{"compound": "hexagonal YSi2", "method": "HSE", "DOS near E_F (about ±0.2 eV) [states/eV per atom]": 0.552, "average Fermi velocity [10⁵ m/s]": 7.501}
{"compound": "GeC", "space_group": "P3m1", "system": "-3% biaxial strain in the (0001) plane", "method": "GFN1-xTB (tight binding)", "remark": "doubtful: it relaxed to a cell whose proportions differ from the given one's by over 8%", "DOS near E_F (about ±0.2 eV) [states/eV per atom]": 0.202, "strain-induced change in total energy [meV per atom]": 29.49, "half-trace of the in-plane stress tensor (compression negative) [GPa]": -12.62}
{"compound": "FeCl2F6", "space_group": "R-3", "system": "at 4.5 GPa", "method": "r²SCAN+D3(BJ)", "DOS near E_F (about ±0.2 eV) [states/eV per atom]": 0.561, "spin polarisation near the Fermi level [%]": 99.98, "highest spin moment of any atom [μ_B]": 2.444}
{"compound": "Sr2Si3", "space_group": "Cmcm", "method": "r²SCAN", "DOS near E_F (about ±0.2 eV) [states/eV per atom]": 0.465}
{"compound": "Zr2Pb", "space_group": "I4/mcm", "method": "r²SCAN", "DOS near E_F (about ±0.2 eV) [states/eV per atom]": 0.463}
{"compound": "HfZrCo2Cu2Zn2", "space_group": "P-4m2", "method": "HISS", "DOS near E_F (about ±0.2 eV) [states/eV per atom]": 0.204, "spin polarisation near the Fermi level [%]": 43.23, "highest spin moment of any atom [μ_B]": 1.860}
{"compound": "ZnCoSe2", "space_group": "P-4m2", "method": "r²SCAN+rVV10", "remark": "not the ground state", "DOS near E_F (about ±0.2 eV) [states/eV per atom]": 0.072, "spin polarisation near the Fermi level [%]": -0.77, "isotropic shear modulus μ (Hill approximation) [GPa]": 16.44, "Hill-averaged Young's modulus [GPa]": 40.74, "elastic tensor component C11 [GPa]": 80.04, "elastic tensor component C12 [GPa]": 11.95}
{"compound": "NiAgAs", "space_group": "F-43m", "method": "HSE12", "DOS near E_F (about ±0.2 eV) [states/eV per atom]": 0.382, "average Fermi velocity [10⁵ m/s]": 10.09}
{"compound": "Mg3HgAu2", "space_group": "P4/mmm", "method": "DFT-LDA", "DOS near E_F (about ±0.2 eV) [states/eV per atom]": 0.285}
{"compound": "W4Al3", "space_group": "I4/mmm", "method": "SCAN", "DOS near E_F (about ±0.2 eV) [states/eV per atom]": 0.460}
{"compound": "GeSiC", "space_group": "I-4m2", "method": "SCAN", "DOS near E_F (about ±0.2 eV) [states/eV per atom]": 0.107}
{"compound": "Ru2Si", "space_group": "P63/mmc", "method": "optB86b-vdW", "DOS near E_F (about ±0.2 eV) [states/eV per atom]": 1.345}
{"compound": "TiPt2CoGe2", "space_group": "P-6m2", "system": "at 3 GPa", "method": "GGA-PBEsol", "DOS near E_F (about ±0.2 eV) [states/eV per atom]": 0.934, "spin polarisation near the Fermi level [%]": -7.07, "highest spin moment of any atom [μ_B]": 0.440}
{"compound": "Y2Ni4AlSi3", "space_group": "P-4m2", "method": "GGA-PBEsol", "DOS near E_F (about ±0.2 eV) [states/eV per atom]": 0.543}
{"compound": "IrAgPtNiAl4", "space_group": "Pmmm", "method": "HSE12s", "DOS near E_F (about ±0.2 eV) [states/eV per atom]": 0.225}
{"compound": "Pt7In", "space_group": "Fm-3m", "system": "on the lattice of Hg7In", "method": "LAK", "DOS near E_F (about ±0.2 eV) [states/eV per atom]": 2.359}
{"compound": "Sc3N", "space_group": "R-3c", "system": "-1.5% biaxial strain in the (10-10) plane, other dimensions held", "method": "r²SCAN", "DOS near E_F (about ±0.2 eV) [states/eV per atom]": 1.133, "strain-induced change in total energy [meV per atom]": 6.346, "half-trace of the in-plane stress tensor (compression negative) [GPa]": -3.622}
{"compound": "Ta2Ir3Co3", "space_group": "Pm", "method": "AM05", "DOS near E_F (about ±0.2 eV) [states/eV per atom]": 0.685}
{"compound": "PtNi2Te3Se3", "space_group": "R3", "method": "rev-vdW-DF2", "DOS near E_F (about ±0.2 eV) [states/eV per atom]": 0.476}
{"compound": "L12 TiCo3", "space_group": "Pm-3m", "system": "+3% biaxial strain in the (110) plane", "method": "WC", "DOS near E_F (about ±0.2 eV) [states/eV per atom]": 1.203, "average Fermi velocity [10⁵ m/s]": 2.310, "spin polarisation near the Fermi level [%]": -67.28, "highest spin moment of any atom [μ_B]": 1.134}
{"compound": "δ-AuSn", "space_group": "P63/mmc", "system": "+1.5% uniaxial strain along [0001]", "method": "AM05", "DOS near E_F (about ±0.2 eV) [states/eV per atom]": 0.335, "average Fermi velocity [10⁵ m/s]": 11.64}
{"compound": "Cu2TeS", "space_group": "Cmc21", "method": "GGA-PBEsol", "DOS near E_F (about ±0.2 eV) [states/eV per atom]": 0.246, "isotropic shear modulus μ (Hill approximation) [GPa]": 14.79, "Hill-averaged Young's modulus [GPa]": 40.93, "ν (Hill average)": 0.384, "longitudinal wave speed c_L in a polycrystal [km/s]": 3.603, "aggregate shear-wave velocity V_S [km/s]": 1.564}
{"compound": "MnIr2Zn", "space_group": "Fm-3m", "method": "PBEsol+SOC", "remark": "not the ground state", "DOS near E_F (about ±0.2 eV) [states/eV per atom]": 0.666, "highest spin moment of any atom [μ_B]": 2.890, "largest orbital moment magnitude on any atom [μ_B]": 0.137}
{"compound": "Ba5AuZn4", "space_group": "P4/mmm", "system": "-1.5% uniaxial strain along [100]", "method": "HSE", "DOS near E_F (about ±0.2 eV) [states/eV per atom]": 0.791, "strain-induced change in total energy [meV per atom]": 0.825, "σ_uniaxial (tensile > 0) [GPa]": -0.560}